First-principles data

Formula & Space group & Case & Theory & Calculated bandgap energy [eV] \\
\hline
MoPt & Pmma & -1.5% biaxial strain in the (001) plane & mBEEF & 0.0 \\